Calculated properties

At the DFT (PBEsol) level, Sr substituting for Ba in BaMgAg2In (I-4m2) (1 in 5) shows an electronic density of states near the Fermi level (within about 0.4 eV) of 0.561 states/eV per atom. At the WC level, BaMgAl (P4/nmm) shows an electronic density of states near the Fermi level (within about 0.4 eV) of 0.751 states/eV per atom. At the r²SCAN+SOC level, Pd_i^0 in La5Pd2Ga (Fmmm) (32-atom simulation cell) shows an electronic density of states near the Fermi level (within about 0.4 eV) of 0.957 states/eV per atom. At the r2SCAN meta-GGA level, N substituting for O (next to 4 Ga) in MgGa5O8 (F-43m) (6.25% N) shows an electronic density of states near the Fermi level (within about 0.4 eV) of 0.050 states/eV per atom.